tetragonal P42/nmc ZrO2 co-doped with Y on 6.25% of cation sites and F on 3.12% of anion sites, no applied stress, one SQS realization with cell contents Zr30Y2O62F2 by r²SCAN+rVV10 -> volume per cation site 33.96 Å³
Gd-doped m-HfO2 (P21/c), 6.25 cat% Gd, with 1.56% compensating O vacancies, in-plane lattice fixed to the polar phase's (111) plane at +2% biaxial strain, most stable orientation of this phase, one Hf30Gd2O63 special quasirandom structure by r²SCAN+rVV10 -> volume per cation site 33.68 Å³, mean in-plane stress (positive if tensile) -3.1 GPa
polar orthorhombic (Pca21) ZrO2 with Sn on 6.25% of the cation sites, zero stress, single Zr30Sn2O64 SQS cell, homogeneous polarization switching with polar and spacer layers interchanged by r²SCAN+rVV10 (remark: another path to the same state is lower) -> volume per cation site (at the transition state) 36.20 Å³, calculated band gap (at the transition state) 4.67 eV
layered hexagonal GaN doped with 8.33 cat% B, held flat, no applied stress, one SQS realization with cell contents Ga44B4N48 by r²SCAN+rVV10 -> volume per cation site 22.00 Å³, c/a ratio 1.537
zinc-blende-type GaN alloyed with Mg and Hf at cation fractions of 16.7% and 16.7%, respectively, no applied stress, one SQS realization with cell contents Ga32Mg8Hf8N48 by r²SCAN+rVV10 -> volume per cation site 24.28 Å³
t-phase ZrO2 (space group P42/nmc) with 3.12 cation% Zn and 3.12 cation% W, no applied stress, one SQS realization with cell contents Zr30ZnWO64 by r²SCAN+rVV10 -> volume per cation site 33.72 Å³
polar orthorhombic (Pca21) Hf0.5Zr0.5O2 with Si on 6.25% of the cation sites, (111) film, -2% biaxial strain, Hf15Zr15Si2O64 SQS cell, homogeneous polarization switching via the tetragonal phase by r²SCAN+rVV10 (remark: the tetragonal structure is distorted) -> volume per cation site (at the transition state) 33.18 Å³, calculated band gap (at the transition state) 4.47 eV
tetragonal (P42/nmc) Hf0.5Zr0.5O2 with Nb on 12.5% of the cation sites and compensating vacancies on 3.12% of the cation sites, stress-free, one quasi-random Zr14Hf13Nb4O64 cell by r²SCAN+rVV10 (remark: the tetragonal cell is distorted, and is tetragonal only on average) -> volume per cation site 33.27 Å³
Y-doped polar orthorhombic (Pca2_1) ZrO2 with Y on 6.25% of cation sites, compensating vacancies on 1.56% and uncompensated vacancies on 1.56% of the O sites, stress-free, one Zr30Y2O62 SQS, homogeneous ferroelectric reversal along the tetragonal-mediated path by r²SCAN+rVV10 -> volume per cation site (at the transition state) 34.21 Å³, calculated band gap (at the transition state) 1.41 eV
layered hexagonal ZnO doped with 50 cat% Mg, held flat, no applied stress, one SQS realization with cell contents Zn24Mg24O48 by r²SCAN+rVV10 -> volume per cation site 22.12 Å³, c/a ratio 1.241
noncentrosymmetric orthorhombic Pca2₁ polymorph of HfO2, (111) film, in-plane biaxial strain -1%, best (lowest) unconstrained path found for reversing P in 32 f.u. by r²SCAN+rVV10 -> volume per cation site (at the transition state) 33.01 Å³, calculated band gap (at the transition state) 5.06 eV
Zn and Hf co-doped wurtzite AlN (8.33% and 8.33% of cation sites, respectively), no applied stress, one SQS realization with cell contents Al40Zn4Hf4N48 by r²SCAN+rVV10 -> volume per cation site 21.67 Å³, c/a ratio 1.584, mean internal parameter u 0.3852